Computed values

| Crystal | Symmetry | Case | Functional | Remark | E_f [eV] |
|---|---|---|---|---|---|
| BiAlMg₂O₆ | R3 | neutral Mg monovacancy (VMg) (site 2 of 2), relative to the pure elements, supercell of 40 atoms | mBEEF | doubtful: it includes the strain energy of another functional's geometry | 9.09 |